Computed values

Mg4Ti2SiGeN8 (Pm) was studied in AM05, where its calculated band-gap energy equals 2.52 eV.
Within PBEsol, the (110) facet of orthorhombic BaVS3 (barium vanadium trisulfide) (C222_1) (film 11.4 angstroms in thickness) is found to have a calculated band-gap energy of 0.00 eV.
orthorhombic CsO4I (Pnma) was studied in HSE03+SOC, where its calculated band-gap energy equals 4.55 eV.
the rhombohedral Pd3AuSb8(0001) surface (R-3) (film 11.3 angstroms in thickness) was studied in HSE06, where its calculated band-gap energy equals 0.00 eV.
orthorhombic Al4SiN2S (Fmm2) was studied in TASK, where its calculated band-gap energy equals 0.00 eV.
the rhombohedral MgCd3STe3(11-20) surface (R3m) (film 4.5 angstroms in thickness) was studied in HISS, where its calculated band-gap energy equals 3.36 eV.
Within HSEsol, hexagonal KCrO2 (potassium chromite) (P6_3/mmc) (remark: not the ground state) is found to have a calculated band-gap energy of 4.00 eV.
Within HSE06, tetragonal MgTl2SiTe4 (I-42m) is found to have a calculated band-gap energy of 1.15 eV.
Within PBEsol, the tetragonal PtAuSn4(101) surface (P4/mmm) (film 7.6 angstroms in thickness) is found to have a calculated band-gap energy of 0.00 eV.
Within r²SCAN, the tetragonal MnFe2Ni(110) surface (P4mm) (film 3.4 angstroms in thickness) is found to have a calculated band-gap energy of 0.00 eV.
Within HSE06, a (110)-oriented slab of HfTiMoNi (around 9 Å in thickness) is found to have a calculated band-gap energy of 0.00 eV.
The (001) surface of Ti2Nb2C3 (C2/m) (10.5 Å film) was studied in HSE06, where its calculated band-gap energy equals 0.00 eV.
the rhombohedral W4Ni9(10-11) surface (R-3m) (film 7.9 angstroms in thickness) was studied in r2SCAN+rVV10, where its calculated band-gap energy equals 0.00 eV.
the orthorhombic LaZn2GaGe(010) surface (Imm2) (film 6.4 angstroms in thickness) was studied in HSE06, where its calculated band-gap energy equals 0.00 eV.
the cubic LiScPdGe(110) surface (F-43m) (film 4.4 angstroms in thickness) was studied in HSEsol, where its calculated band-gap energy equals 0.00 eV.
Within HSE06, the orthorhombic Ag2SnSe3(010) surface (Fdd2) (film 12.8 angstroms in thickness) is found to have a calculated band-gap energy of 1.10 eV. As measured, bulk Ag2SnSe3 (phase not stated) has a band gap of 0.81 eV (293 K, photoelectric gap, photoconductivity).
cubic YAuAgAl (F-43m) was studied in PBEsol, where its calculated band-gap energy equals 0.00 eV.
Within HSE06, a (001)-oriented slab of Y3AlSe2 (thickness ≈ 13 Å, indices referred to the ordered cell) is found to have a calculated band-gap energy of 0.00 eV.
Within PBEsol, cubic Hf4Ir4Co4Zn3In (P-43m) is found to have a calculated band-gap energy of 0.00 eV.
monoclinic Ni2Co4PdPt (Pm) was studied in PBEsol, where its calculated band-gap energy equals 0.00 eV.
The (001) surface of WPt2 (Cmcm) (6.8 Å film) was studied in HSE06, where its calculated band-gap energy equals 0.00 eV.
HfCuZn4 (Cmmm) was studied in GAM, where its calculated band-gap energy equals 0.00 eV.
Within PBEsol, the (11-20) surface of BaSrPt (P3m1) (11.0 Å film) is found to have a calculated band-gap energy of 0.00 eV.
Within PBEsol, monoclinic Co4CuAgSn8 (C2/m) is found to have a calculated band-gap energy of 0.00 eV.